First-principles data

1. Ba3As2 [P-3m1]: HSE06 hybrid DFT heat of formation -1.2 eV/atom
2. orthorhombic Ag$_4$ScY [Cmmm, No. 65]: SCAN DOS within ~0.2 eV of E$_F$ 0.362 states/eV per atom
3. hexagonal GaTlSSe [P6$_3$mc, No. 186]: r²SCAN+D3(BJ)-ATM reciprocal of the direction-averaged inverse hole effective mass 0.588 m_0
4. triclinic ZnMgSeS [P1, No. 1], (001) in-plane biaxial strain of +2.4%, no out-of-plane cell relaxation: r2SCAN meta-GGA calculated smallest direct gap 2.318 eV